Computed values

* Li2S in Fm-3m, on the lattice of Li2Se: PBE+D4 bulk modulus 22 GPa; vs measured: unstrained Li2S (Fm-3m): bulk modulus = 52 GPa
* Ga3AlN4 in No. 156: GW (G0W0@PBEsol) calculated band gap 3.35 eV; vs measured: Al0.25Ga0.75N (alloy): optical gap = 4.2 eV (film, nanostructure, 10 K, approximate absorption edge, waveguide layer in GaN quantum dot heterostructure, photoluminescence excitation)